We ran r2SCAN+rVV10 on SiO₂ (101) (I4̄2d)/rhombohedral ZnPdF₆ (0001) and found that its work of separation is 0.384 J/m² and its shortest distance across is 1.64 Å.
When orthorhombic SrCaSi (001)/cubic Si (100), fit 2 is calculated with r2SCAN+rVV10, the work of separation is 1.96 J/m², the shortest distance across is 2.38 Å and the interface dipole is -2.24 eV.
When I41/amd Sn(110) on Fm-3m Ir(111), fit 2 is calculated with r2SCAN+rVV10, the work of separation is 3.09 J/m², the shortest distance across is 2.61 Å and the contact potential is -1.10 eV.
We ran r2SCAN+rVV10 on cubic Mg₃NF₃ (100)/cubic InAs (110) and found that its work of separation is 0.529 J/m², its shortest distance across is 2.42 Å and its interface dipole is -1.44 eV.